Ruddlesden–Popper Sr3V2O7 was studied in r2SCAN meta-GGA, where its elastic shear modulus equals 87 GPa and its modulus of elasticity equals 221 GPa.

LiBe3B4N (P-6m2) was studied in r2SCAN meta-GGA, where its elastic shear modulus equals 121 GPa and its modulus of elasticity equals 285 GPa.